DFT results

compound	symmetry	case	theory	result
Si2GeO6	C2, no. 5	(001)-plane biaxial strain: -1.5%	rigid-ion Morse (force field)	volume 13 Å³/atom
YbMg2SbBi	P3m1, no. 156	ε_[0001] = -0.75%, uniaxial	SCAN	m_e* 0.25 mₑ